Al2AsGa2N3 (space group #156) | PBEsol | reflectance at 589 nm: 12.97 % | RI at 589 nm: 2.010 | imaginary part of the refractive index at 589 nm: 0.422 | RI at 193 nm: 2.209 | imaginary part of the refractive index at 193 nm: 1.785
F6In2Ti (space group #12) | PBEsol | reflectance at 589 nm: 17.64 % | RI at 589 nm: 2.333 | imaginary part of the refractive index at 589 nm: 0.471 | RI at 193 nm: 1.279 | imaginary part of the refractive index at 193 nm: 1.241
Co2Nb3NiSi3 (space group #156), +2% uniaxial strain along [0001], other dimensions held | r2SCAN | reflectance at 589 nm: 50.38 % | RI at 589 nm: 4.949 | imaginary part of the refractive index at 589 nm: 2.123 | RI at 193 nm: 1.498 | imaginary part of the refractive index at 193 nm: 2.564
W2Si (space group P-31m), +1% biaxial strain in the (0001) plane | r2SCAN | reflectance at 589 nm: 49.62 % | RI at 589 nm: 4.456 | imaginary part of the refractive index at 589 nm: 2.369 | RI at 193 nm: 1.639 | imaginary part of the refractive index at 193 nm: 2.682